DFT results

[RPBE//rev-vdW-DF2] the reaction C6H6* → cyclo[CCHCHCHCHCH]* + H* on Si-terminated Mo5Si3(110): TS energy vs. gas-phase reactant = 1.34 eV
[r2SCAN+rVV10//rev-vdW-DF2] elementary step HCOOH* → CHOH* + O* on CH2CHCH2-covered Mo(321) with 2.7 preadsorbed CH2CHCH2 per nm², supercell area of 1.11 nm² (remark: the same calculation in rev-vdW-DF2 missed its lab check on clean surfaces' barriers; any barrier to entering the layer is left out): TS energy vs. gas-phase reactant = -1.60 eV